Calculated properties

At the r2SCAN+rVV10 level, C₁₀H₂₂O₂ (P2₁/c, No. 14) shows an elastic constant C46 of 6.2 GPa.
According to r2SCAN+rVV10, InCrTe2 (R-3m) has a Cr–Te nearest-neighbor distance of 2.83 Å and an In–Te nearest-neighbor distance of 3.17 Å.